MnAlTeO₆ (No. 15) by r2SCAN+U -> d(log moment)/d(log volume) 0.34, incompressibility K 160 GPa
YMgZr2Ir4 (R-3m) by DFT-r2SCAN -> d(log moment)/d(log volume) 3.59, incompressibility K 176 GPa
Hf₂CoCu (No. 123) by DFT-r2SCAN -> d(log moment)/d(log volume) 1.82, incompressibility K 142 GPa
Ti₂ZnIn (No. 123) by DFT-r2SCAN -> d(log moment)/d(log volume) 1.03, incompressibility K 106 GPa